{"formula": "Hg3Zn3Se3STe2", "sg": "Cm", "xc": "LDA", "remark": "doubtful: it includes the strain energy of another functional's geometry", "excess enthalpy over a mechanical mixture of Cm Hg3Zn3Se4Te2 and Cm Hg3Zn3S4Te2 [meV per atom]": -3.599}
{"formula": "Hg3Zn3Se2S2Te2", "sg": "Cm", "xc": "LDA", "remark": "doubtful: it includes the strain energy of another functional's geometry", "excess enthalpy over a mechanical mixture of Cm Hg3Zn3Se4Te2 and Cm Hg3Zn3S4Te2 [meV per atom]": -6.880}